First-principles data

r²SCAN+rVV10 gives the reaction O-H* + MoOCl4 → O-MoOCl3* + HCl on amorphous SiO<sub>2</sub> with 4.1 OH/nm² (1.45 nm² cell) (remark: one patch of a glass that a learned potential made; the slab has a lower form) a Bader charge of the reacting Mo atom at the transition state of 2.51 e and a Bader charge of the reacting Cl atom at the transition state of -0.69 e.
DFT (r2SCAN) gives a Ga atom (bonded to 4 O; 3.56 Å from the defect) at an O vacancy holding one H (charge +1; as H on metal; the missing O was bonded to 2 Ga and 1 Zn; nearest metals Ga at 1.8 Å, Ga at 1.9 Å, Zn at 2.6 Å, Zn at 3.0 Å and Zn at 3.2 Å) in InGaZnO<sub>4</sub> (amorphous, low density, 5.24 g/cm³) (remark: such values missed their lab check; a learned potential made the glass) a quadrupole coupling C_Q of ⁷¹Ga of 21.4 MHz and a field-gradient asymmetry η of 0.63.
BEEF-vdW on rev-vdW-DF2 geometries predicts that an ordered monolayer of the thiol C10H5F17S (R-SH → RS* + H*, R = 1H,1H,2H,2H-perfluorodecyl, H* on a surface anion) on clean α-Al<sub>2</sub>O<sub>3</sub>(0001) surface (2.04 molecules per nm², 2 per cell) (remark: this kind of calculation missed its lab check; such changes were mostly too negative; a surface atom has sunk, which raises the work function, and another form may be as low) has a change in work function on coating (the step in the vacuum level, with no band bending) of 0.62 eV.
a collision-limit estimate on PBE0-D3(BJ) with Lindemann falloff predicts that the gas-phase reaction AlH2Cp → AlH2 + Cp (remark: not checked against measurements) has a log10 of an upper bound on the rate constant in s⁻¹ (300 °C, in 100 Pa of N2) of -11.4.
rev-vdW-DF2//r²SCAN+rVV10 gives the reaction GaCl3(g) + H* → GaCl2* + HCl(g) (exchange with a surface group; the two bonds swap partners) at a surface Si atom on hydrogen-terminated Si(111) surface (1.15 nm² cell) (remark: not checked against measurements) an adsorption energy before reaction (negative if bound) of -0.54 eV, a reaction energy (from the separated reactants to the separated products) of 0.13 eV, a reaction energy (from the separated reactants to the adsorbed products, before desorption) of -0.14 eV and a desorption energy of the gaseous product of 0.28 eV.
hybrid DFT (HSE06) predicts that a vanadium atom occupying a Hf lattice site in monoclinic HfO<sub>2</sub> (remark: this method missed its lab check) has a highest stable charge of 1 e and a lowest stable charge of -2 e.
r²SCAN+rVV10//rev-vdW-DF2 predicts that cyclo[C(CH2CH3)CH2CH2CH2CH2CH] adsorbed on Mo(111) (remark: the same calculation in rev-vdW-DF2 missed its lab check) has an adsorption energy (negative if bound) of -1.79 eV and a formation energy (against CH4(g) and H2(g)) of 5.39 eV.
RPBE on rescaled r²SCAN geometries gives the W_Al + N_i defect complex in Al in Fm-3m (108-site supercell) (remark: not checked against measurements; takes r2SCAN's k-mesh correction, which is too large for this functional; the interaction reaches far, so further shells and periodic images may matter; may not be converged with the k-mesh; only an order of magnitude, with no vibrational entropy) a log10 of the equilibrium pairing constant (the pairs' concentration over the product of the lone atoms', all per host atom, in dilute solution at 100 °C) of 3.1 and a log10 of the equilibrium pairing constant (the pairs' concentration over the product of the lone atoms', all per host atom, in dilute solution at 400 °C) of 2.2.